Simulation summary

According to RPBE at r2SCAN's lattice, the Cl-Mg pair (Cl_C–Mg_Si) in 4H-silicon carbide (4H polytype, charge +1, Cs symmetry) (remark: the structure may be metastable in r2SCAN) has an average Mg–C bond length over 3 bonds to the defect Mg of 2.014 Å.